Pm-3m RuAl(100) on P-4m2 AlGaAs2(100) [zincblende (110)]; r²SCAN+rVV10 (remark: this method failed a lab check: work of separation); W_sep: 4.02 J/m²
Fe(110) deposited on Mg-terminated KMgF3(001); r²SCAN+rVV10 with HSE06 band edges; Schottky barrier height for electrons: 4.33 eV
Fm-3m ThGe(100) on Cmc21 BaZnF4(010); r²SCAN+rVV10 with HSE06 band edges (remark: this method failed a lab check: a barrier's change between two metals on one substrate); Schottky barrier height for electrons: 0.69 eV; Schottky barrier height for holes: 6.48 eV
rhombohedral Ni3Se2(10-11) deposited on tetragonal Ba4As2O(001); r²SCAN+rVV10 with HSE06 band edges (remark: this method failed a lab check: a barrier's change between two metals on one substrate); Schottky barrier height for electrons: 1.14 eV; Schottky barrier height for holes: -0.01 eV
crystalline MoV/a-HfO2, with 2 O/nm² at the interface; r²SCAN with HSE06 band edges (remark: a learned potential made the glass; doubtful); Schottky barrier height for holes: 4.084 eV
TiAl(101) deposited on Ta3N5(011); r²SCAN+rVV10 (remark: this method failed its lab check); W_sep: 2.38 J/m²; effective work of adhesion min(W_sep, 2γ_metal): 2.38 J/m²; equilibrium contact angle: 81 degrees
trigonal SrZn2As2(10-11) covered by trigonal CaCd2P2(10-11); r²SCAN+rVV10; W_sep: 1.25 J/m²; closest atomic contact across the interface: 2.45 Å; potential step due to the interface dipole: 0.09 eV
Pm-3m TbHg(100) on P4/nmm CaHCl(001); r²SCAN+rVV10 (remark: this method failed a lab check: work of separation); W_sep: 0.78 J/m²
substitutional Ge at the SiO2/Si(001) interface, Si site, dimer model, sheet concentration of 1.69×10¹⁴ atoms/cm²; HSE06 (remark: energies inside the oxide are probably several eV too high; an idealized interface; this method failed its lab check); total energy with the impurity replacing Si in the interior of Si minus that with it at the main interface site: 0.06 eV; energy for Si-site substitution in the second atomic layer of Si with respect to the main interfacial site: 0.00 eV; E_rel (Si site, SiO2 interior, main interface site = 0): 3.76 eV
PtSi deposited on Si(111), with segregated Zn; r²SCAN with HSE06 band edges (remark: this method failed its lab check); Schottky barrier height for electrons: 0.68 eV; Schottky barrier height for holes: 0.44 eV
orthorhombic FeP2(010) with an orthorhombic AlGaN2(100) [wurtzite (11-20)] overlayer; r²SCAN+rVV10 with HSE06 band edges; valence band offset ΔE_v (positive if lower in FeP2): -0.94 eV; conduction band offset ΔE_c (positive if lower in FeP2): 1.83 eV
RhTe deposited on InAlAs2(001); r2SCAN; interfacial energy γ: 0.76 J/m²